Calculated properties

wurtzite gallium(III) nitride in P6_3mc, No. 186, Mn incorporated on the Ga sublattice paired with Si incorporated on the Ga sublattice (Mn_Ga–Si_Ga), charge +1, spin 2, about Cs symmetry, nucleus: Ga with 4 N at 1.93 to 1.95 Å, 3.23 Å from the atom with the most spin, mean of 2 alike
functional: PBEsol on HSE06 geometries
remark: the isotropic part lacks core polarization
isotropic ⁶⁹Ga hyperfine coupling a: 18.7 MHz
axial ⁶⁹Ga hyperfine coupling b (A∥ = a + 2b): 1.20 MHz